Simulation summary

We ran PET-OMAD-S (machine-learned potential) on GaAl$_{2}$Sb$_{3}$ in P3m1, #156 and found that its G$_{VRH}$ is 27.79 GPa, its VRH-averaged elastic modulus E is 69.86 GPa, its C$_{11}$ is 90.78 GPa, its C$_{12}$ is 29.56 GPa, its C$_{13}$ is 23.40 GPa and its C$_{33}$ is 97.13 GPa. When Li2AlBSe4 in I-4 is calculated with GGA-PBEsol (remark: without LO-TO splitting), the ω$_{max}$(Γ) is 568 cm^-1. When Cd5SSe3Te in R3m (at 2 GPa) is calculated with r²SCAN, the volume per atom is 28 A^3/atom. We ran DD-r2SCANH on NaRb$_{2}$TlF$_{6}$ in R$\bar{3}$, #148 (under biaxial strain of -2.25% in the (0001) plane, other dimensions fixed) and found that its computed lowest direct bandgap is 9.034 eV. We ran HSE on AgSnSb in F-43m (+2.25% uniaxial strain along [001], other dimensions held) and found that its total energy per atom referenced to zero strain is 3.988 meV atom⁻¹ and its applied uniaxial stress (σ > 0 for tension) is 1.799 GPa. When CuAgHgSnS$_{4}$ in I$\bar{4}$, #82 is calculated with DFT-LDA, the maximum phonon frequency at Γ (simulation cell) is 334.0 cm^-1 and the energy of mixing ΔE$_{mix}$ (reference states: Cu$_{2}$HgSnS$_{4}$ and Ag$_{2}$HgSnS$_{4}$, both in space group I$\bar{4}$2m) is -3.801 meV atom⁻¹. When InGaS$_{2}$ in R3m, #160 (-1% (0001) biaxial strain) is calculated with r2SCAN+D3(BJ), the total energy per atom referenced to zero strain is 1.983 meV atom⁻¹ and the ⟨σ$_{∥}$⟩ (tension positive) is -1.294 GPa. When In$_{5}$GaS$_{8}$ in I$\bar{4}$, #82 (under 4 GPa) is calculated with r²SCAN, the ΔV/V$_{0}$ is -8.705 %. We ran r²SCAN on Ti$_{2}$RuAl$_{3}$ in P3m1, #156 and found that its ρλ along the c-axis is 23.87 10⁻¹⁶ Ω m². We ran HSE on YAu$_{2}$Al in Fm$\bar{3}$m, #225 (remark: doubtful) and found that its ⟨v$_{F}$⟩ is 9.718 10⁵ m/s. When Sr3AuN in Pm-3m is calculated with optB88-vdW, the Poisson's ratio (Voigt–Reuss–Hill average) is 0.258, the longitudinal sound velocity v$_{l}$ (polycrystalline) is 3.747 km/s, the transverse acoustic velocity v$_{T}$ in polycrystalline form is 2.141 km/s and the Debye temperature (elastic) is 234.9 K. We ran SevenNet-0 (machine-learned potential) on Li$_{2}$Zn$_{2}$PSb in R3m, #160 and found that its G$_{VRH}$ is 16.39 GPa, its VRH-averaged elastic modulus E is 43.36 GPa, its C$_{11}$ is 68.01 GPa, its C$_{12}$ is 38.20 GPa, its C$_{13}$ is 27.15 GPa and its C$_{33}$ is 52.54 GPa. We ran r2SCAN+D3(BJ) on RbK2ScCl6 in No. 148 (+0.5% axial strain in the [11-20] direction) and found that its minimum optical phonon frequency ω$_{min}$ at the Γ point (imaginary modes negative) is 59.96 cm^-1, its ⟨ε$_{∞}$⟩ is 2.483 and its orientationally averaged refractive index in the long-wavelength limit is 1.576. We ran PET-OMAD-S+D3(BJ) (machine-learned potential) on Sc2GaAlN4 in P4/mmm and found that its ΔE$_{f}$ is -1.4 eV per atom. When Sr$_{2}$CuGe in R3m, #160 is calculated with OFR2, the near-Fermi-level density of states (DOS, window half-width ≈ 0.2 eV) is 0.749 states/eV per atom and the ⟨v$_{F}$⟩ is 2.960 10⁵ m/s. When face-centered cubic Pt is calculated with r²SCAN, the C$_{44}$ is 59.52 GPa, the Poisson's ratio (Voigt–Reuss–Hill average) is 0.410, the longitudinal sound velocity v$_{l}$ (polycrystalline) is 4.038 km/s, the transverse acoustic velocity v$_{T}$ in polycrystalline form is 1.578 km/s and the Debye temperature (elastic) is 214.3 K. When it is measured, the C44 is 76 GPa (fcc), the Poisson's ratio is 0.39 (298 K, annealed), the longitudinal speed of sound is 4.08 km/s (ultrasonic), the transverse speed of sound is 1730 m/s (293 K) and the Debye temperature is 225 K (fcc, 298 K). When LiHfPdIn in F-43m is calculated with DD-RSH-CAM, the computed lowest direct bandgap is 1.343 eV. When In4GaN2Sb3 in R3m is calculated with PET-OMat-S (machine-learned potential), the C$_{44}$ is 14.80 GPa, the Poisson's ratio (Voigt–Reuss–Hill average) is 0.368, the longitudinal sound velocity v$_{l}$ (polycrystalline) is 3.296 km/s, the transverse acoustic velocity v$_{T}$ in polycrystalline form is 1.506 km/s and the Debye temperature (elastic) is 170.4 K. We ran OFR2 on NaCl-type MgSe ([111] axis strained uniaxially by -1.5%) and found that its total energy per atom referenced to zero strain is 1.632 meV atom⁻¹ and its applied uniaxial stress (σ > 0 for tension) is -1.727 GPa. When MgFeF$_{6}$ in R$\bar{3}$, #148 (+1.6% (0001) biaxial strain) is calculated with r²SCAN, the largest atomic spin magnetic moment is 3.391 μ_B. When B2 NiMn in Pm-3m (-1.6% uniaxial strain along [110]) is calculated with GGA-PBEsol, the total magnetic moment per atom is 2.1 μB/atom. When trigonal BaSi$_{2}$ (under 0.5 GPa) is calculated with r²SCAN, the lattice parameter along the a axis is 4.044 angstrom, the lattice parameter c is 5.354 angstrom, the ρ$_{calc}$ is 4.237 g/cm^3, the mean nearest-neighbor separation is 2.722 angstrom, the shortest Ba nearest-neighbour distance is 3.303 angstrom and the largest Ba–ligand distance in the first coordination shell is 3.303 angstrom. In the lab, BaSi2 (high-pressure form, EuGe2 type, P-3m1) shows a = 4.047, c = 5.33 Å (X-ray diffraction) and a density of 4.26 g/cm³. We ran r²SCAN on ScTaMo$_{4}$ in F$\bar{4}$3m, #216 and found that its electron-phonon interaction constant lambda is 0.294 and its electron mean free path λ (300 K) is 10.77 nm. We ran GGA-PBEsol on TaTiRu6 in P4/mmm and found that its bulk modulus is 289 GPa. When V$_{4}$GaPb in P4/mmm, #123 is calculated with SCAN (remark: doubtful: it includes the strain energy of another functional's geometry), the ΔE$_{f}$ is -0.1 eV per atom. When W$_{2}$AuPd$_{3}$ in Pmm2, #25 (+2.4% [001] uniaxial strain, lateral dimensions fixed) is calculated with CHGNet 0.3.0 (machine-learned potential), the minimum optical phonon frequency ω$_{min}$ at the Γ point (imaginary modes negative) is 32.99 cm^-1. We ran HSE on AgSc2Au in Fm-3m and found that its near-Fermi-level density of states (DOS, window half-width ≈ 0.2 eV) is 0.518 states/eV per atom and its ⟨v$_{F}$⟩ is 6.333 10⁵ m/s. We ran HSE on AgCoP in P4/nmm, #129 and found that its volume per atom is 14 A^3/atom. When InZrF$_{5}$ in Imm2, #44 is calculated with r²SCAN (remark: without LO-TO splitting), the ω$_{max}$(Γ) is 583 cm^-1. We ran r²SCAN on Ca$_{3}$Fe$_{2}$O$_{5}$ in Immm, #71 and found that its ρ$_{calc}$ is 4.190 g/cm^3, its mean nearest-neighbor separation is 2.063 angstrom, its lattice parameter along the a axis is 3.246 angstrom, its b lattice parameter is 3.826 angstrom and its ⟨d$_{NN}$⟩ (Fe site, 4-fold coordination) is 1.932 angstrom. We ran MACE-MPA-0 (machine-learned potential) on CuSc3N2S2 in P-4m2 and found that its minimum optical phonon frequency ω$_{min}$ at the Γ point (imaginary modes negative) is 48.63 cm^-1. We ran r²SCAN on ScAl$_{5}$N$_{6}$ in P$\bar{4}$m2, #115 (+1.6% (110) biaxial strain) and found that its volume per atom is 11 A^3/atom.